First-principles data

According to HISS, Sn replacing Ga, plus added H, near the interface of an amorphous Al<sub>2</sub>O<sub>3</sub> layer on amorphous InGa<sub>3</sub>Zn<sub>2</sub>O<sub>8</sub> (0.7 Å from interface 1 on the amorphous InGa<sub>3</sub>Zn<sub>2</sub>O<sub>8</sub> side) (remark: one site in one model; a metastable level in HSE06; the same calculation in HSE06 missed its lab check) has a transition level above valence band of amorphous InGa3Zn2O8 (+1/0) of 2.62 eV.

According to TASK, oxygen vacancy (V_O) close to the interface between amorphous HfO<sub>2</sub> and amorphous InGa<sub>3</sub>Zn<sub>2</sub>O<sub>8</sub> (site in the amorphous HfO<sub>2</sub> film, 2.0 Å off interface 1, bonds to 3 hafnium and 1 zinc) (remark: one site in one model; one charge is only metastable; includes a wider rearrangement of the stack; a charge may be bound only by the small cell; a lower structure may be missing; the same calculation in HSE06 missed its lab check) has a transition level above valence band of amorphous InGa3Zn2O8 (+2/+1) of 4.75 eV.